{"formula": "Ti2Ni2SiGe", "sg": "P21/m, no. 11", "case": "2/2 superlattice", "xc": "r2SCAN+rVV10", "DOS near EF (about ±0.4 eV) [states/eV per atom]": 0.476}
{"formula": "YLuNi4Sb2", "sg": "P-3m1, no. 164", "case": "2/2 superlattice", "xc": "DFT (r2SCAN)", "calculated density [g cm⁻³]": 9.020, "avg. NN distance rNN [Å]": 2.636, "length of lattice vector a [Å]": 4.258, "c [Å]": 17.40, "average distance between Y and its 14 nearest neighbours [Å]": 3.069, "average distance between Lu and its 14 nearest neighbours [Å]": 3.017}